* Pt3Sn(111) on MoO3(100) (molybdite structure): r²SCAN+rVV10 (remark: this method failed a lab check: a work of adhesion's change between two substrates) work of separation 0.64 J/m², work of adhesion (at most twice the metal's surface energy) 0.64 J/m², contact angle 129 degrees
* CdS (000-1) contacted by NiGe: r²SCAN with HSE06 band edges (remark: this method failed a lab check: a barrier's change between two contacts on one III–V crystal; this method failed a lab check: a barrier's change between two nitrides or other such compounds on Si or Ge) electron barrier 0.24 eV, hole barrier 1.92 eV
* a-Al2O3–crystalline NbTaN2 interface, with 4.5 O/nm² at the interface: r2SCAN (remark: a learned potential made the glass) work function of the parted electrode 6.165 eV
* InGaN2 (100) (Pmc21) [wurtzite (11-20)]/CaS (100) (Fm-3m) interface: r²SCAN+rVV10 with HSE06 band edges valence offset (film less substrate) 0.75 eV, conduction offset (film less substrate) -1.05 eV
* Nb3B2 (100) (P4/mbm) on a NbP (101) (I41md) substrate: r²SCAN+rVV10 work of separation 4.79 J/m², shortest distance across 2.35 Å, contact potential -0.59 eV
* a-NbTbO4 on GaN: dielectric-dependent PBE0 (remark: a learned potential made the glass; 4f levels left out) calculated insulator gap 5.404 eV
* a-ZrO2–crystalline Ti3ScN4 interface, with 2 O/nm² at the interface: r²SCAN with HSE06 band edges (remark: a learned potential made the glass; doubtful) hole barrier 3.807 eV
* Ti5Si3 (10-10) (P63/mcm)/AlSb (110) (F-43m): r²SCAN+rVV10 with HSE06 band edges (remark: this method failed a lab check: a barrier's change between two metals on one substrate) electron barrier 1.10 eV, hole barrier 0.45 eV